First-principles data

At the r²SCAN level, Na2CdSn in P63/mmc (wavelength: 633, thickness: 10) shows a spectral reflectance at 633 nm of 49 %, a negative of the ratio of the real to the imaginary part of the permittivity at 633 nm of 0.00, a lightness L* of 79, an a* (CIE 1976 L*a*b*) of -4, a CIE 1976 colour parameter b* of -2 and a chroma √(a*² + b*²) of 5. According to PBEsol, harmonic, hexagonal TiBeSi in P63/mmc, hexagonal has a lowest Γ-point optical phonon frequency (PBEsol, negative if imaginary) of 250 cm^-1, a highest Γ-point phonon frequency without LO-TO splitting (PBEsol) of 704 cm^-1, a min ωph(q) over cell-doubling q (PBEsol, < 0 if imaginary) of 90 cm^-1, a PBEsol frequency of the most unstable phonon mode (negative, or 0 if no mode is unstable) of 0 cm^-1, a maximum phonon frequency (PBEsol) of 737 cm^-1 and a PBEsol mean phonon frequency ⟨ω⟩ of 372 cm^-1. According to r²SCAN, hexagonal Y3Zr2In3 in P63/mcm, hexagonal has a formation energy of -0.4 eV/atom. At the r2SCAN+rVV10 level, Li2RhH3 in I4/mmm shows a calculated VBM–CBM gap of 0.0 eV.